LAK on r2SCAN geometries run on β-Ga2O3 (C2/m) with V on 8.33% of the Ga sites (3.2×10²¹ cm⁻³), periodic array of neutral dopants, site beside 6 O, at the undoped r2SCAN lattice, no spin-orbit coupling (remark: not checked against measurements) finished: share of the conduction band edge on V = 5.7 %, spin splitting of the conduction band edge (minority minus majority) = 0.034 eV